- Mg₃S₄Zn in No. 215: py-sc-fermi, on r²SCAN's energies with HSE06's band edges log₁₀(ne/cm⁻³) at room temperature 1.0, depth of EF below the CBM at room temperature 1.04 eV, log₁₀ ND (dissolved donors, cm⁻³) 16.8